Compound	Space group	Case	Method	Remark	Result	experimental value
thallium thiogallate (TlGaS2)	P3m1	-	LDA	doubtful: it includes the strain energy of another functional's geometry	ΔHf -0.43 eV atom⁻¹	-
ordered Sn1.5Ge0.5SiN4	Pm	neutral Li interstitial, 28-atom cell	PBE	-	maximum displacement of a host atom from its unrelaxed position 0.233 Å	-
ordered Mg0.25Cd0.75S0.375Se0.625	Cm	-	r2SCAN	-	calculated bandgap 1.40 eV	-
zinc monoxide (ZnO)	-	-	r2SCANh+D4	-	calculated bandgap 2.06 eV	band gap 3.2 eV (bulk)